## Tl2Mn2AsS6 (C2/m)
DFT (r2SCAN) results
nearest neighbours (Mn–S): 2.42 Å
nearest neighbours (As–S): 2.51 Å
nearest neighbours (Tl–S): 3.14 Å

## InBr2F (Immm)
r2SCAN + SOC results
valence spin splitting: 0.00 meV
valence spin splitting coefficient α: 0.00 eV Å
conduction spin splitting: 0.00 meV
conduction spin splitting coefficient α: 0.00 eV Å

## ZrAgZn2 (Cmcm)
DFT (r2SCAN) results
electrons per atom (filled shells, Zr 4d): 3.5
band centre from the Fermi level (filled shells, Zr 4d): -1.59 eV
electrons per atom (filled shells, Ag 4d): 9.7
band centre from the Fermi level (filled shells, Ag 4d): -5.31 eV
electrons per atom (filled shells, Zn 3d): 10
band centre from the Fermi level (filled shells, Zn 3d): -7.29 eV

## tetragonal Rh3MgLa2As4 (P-4m2, No. 115)
DFT (r2SCAN) results
volume: 19.4 Å³/atom

## K3CdF7 (Cm)
hybrid DFT (HSE06) results
sizes of the largest moments within atomic spheres (F): 0.49 μB

## orthorhombic AlLi2Na3Si2O8 (Cmce, No. 64)
DFT (r2SCAN) results
nearest neighbours (Si–O): 1.59 Å
nearest neighbours (Al–O): 1.74 Å
nearest neighbours (Li–O): 1.89 Å
nearest neighbours (Na–O): 2.21 Å

## rhombohedral tungsten ditelluride (R3m, No. 160)
r2SCAN+rVV10 results
nearest neighbours (W–Te): 2.72 Å

## orthorhombic Ga2Sr3GeSi (Imm2, No. 44)
DFT (r2SCAN) results
shear modulus: 35.4 GPa
Young's modulus: 84.7 GPa
Poisson ratio: 0.20
density: 4.39 g/cm³
hydrostatic bulk modulus: 46.1 GPa
universal anisotropy index: 0.15

## C20H22CdN8O6 (P-1)
r2SCAN+rVV10 results
shear modulus: 6.1 GPa
Young's modulus: 15.9 GPa
Poisson ratio: 0.32
density: 1.78 g/cm³
hydrostatic bulk modulus: 12.8 GPa
universal anisotropy index: 4.8

## α-lanthanum sulfide
r2SCAN+rVV10 results
shear modulus: 37.6 GPa
Young's modulus: 96.6 GPa
Poisson ratio: 0.29
density: 4.96 g/cm³
hydrostatic bulk modulus: 74.4 GPa
universal anisotropy index: 0.25
observed: density = 4.9 g/cm³ (α, pycnometry)

## monoclinic CuY2P2O (C2/m, No. 12)
DFT (r2SCAN) results
bulk modulus: 103 GPa

## PbMnCl6 (R-3m)
r2SCAN+U+rVV10 shifted to the HSE06 gap results
refractive index at 589 nm (across c): 2.78
refractive index at 589 nm (along c): 3.10

## orthorhombic MgSr2As2 (Ibam, No. 72)
hybrid DFT (HSE06) results
calculated least direct gap: 1.90 eV
calculated band gap with spin-orbit coupling: 1.89 eV

## La4SiO8 (Pnma)
DFT (r2SCAN) results
electrons per atom (filled shells, La 5d): 1.1
band centre from the valence band top (filled shells, La 5d): -1.97 eV
electrons per atom (filled shells, La 4f): 0.2
band centre from the valence band top (filled shells, La 4f): -1.08 eV
electrons per atom (filled shells, Si 3p): 0.9
band centre from the valence band top (filled shells, Si 3p): -3.85 eV

## tetragonal SnZn2Rh5 (I4/mmm, No. 139)
DFT (r2SCAN) results
unscreened plasma energy of free electrons: 3.69 eV
least unscreened plasma energy over polarisations: 3.38 eV
lowest plasmon: 19.39 eV
plasmonic quality −ε1/ε2 at 633 nm: 0.31
sunlight absorbed by an opaque piece: 34 %
daylight through a 10 nm film: 16 %

## tetragonal Y2MgCBi (P4/mmm, No. 123)
DFT (r2SCAN) results
states at the Fermi level: 0.34 per eV per atom

## Cs2Cu3SnF12 (P21/c)
r2SCAN+U results
electrons per atom (filled shells, Cs 5p): 6.0
band centre from the valence band top (filled shells, Cs 5p): -5.53 eV
electrons per atom (filled shells, Cu 3d): 9.1
band centre from the valence band top (filled shells, Cu 3d): -2.42 eV
electrons per atom (filled shells, Sn 5s): 0.5
band centre from the valence band top (filled shells, Sn 5s): -6.78 eV

## orthorhombic GaIrTi2 (Cmmm, No. 65)
DFT (r2SCAN) results
nearest neighbours (Ti–Ga): 2.75 Å
nearest neighbours (Ti–Ir): 2.75 Å

## orthorhombic Co10ZrSc (Pmmm, No. 47)
DFT (r2SCAN) results
mean Bader charge (Sc): 1.60 e
mean Bader charge (Zr): 1.67 e
mean Bader charge (Co): -0.33 e

## monoclinic C9H10AgNO3 (P2_1, No. 4)
r2SCAN+rVV10 results
gap slope with pressure: -222 meV/GPa
calculated gap slope with log volume: 3.33 eV
calculated least direct gap slope with log volume: 2.53 eV
hydrostatic bulk modulus: 15.0 GPa

## tetragonal nitinol (I4/mmm, No. 139)
DFT (r2SCAN) results
nearest neighbours (Ti–Ni): 2.44 Å
nearest neighbours (Ti–Ti): 2.64 Å

## K2AgPdF6 (Fm-3m)
DFT (r2SCAN) results
absorption of a small sphere in water (400 to 700 nm): 30 μm²/μm³
absorption of a small sphere in water (700 to 1350 nm): 18 μm²/μm³

## orthorhombic BiRh2La (Pnma, No. 62)
DFT (r2SCAN) results
quadrupole coupling size (Bi): 228 MHz
highest NQR line (Bi): 37.6 MHz

## monoclinic C14H10IN (Cc, No. 9)
r2SCAN+rVV10 results
electrons per atom (filled shells, I 5p): 4.9
band centre from the valence band top (filled shells, I 5p): -2.19 eV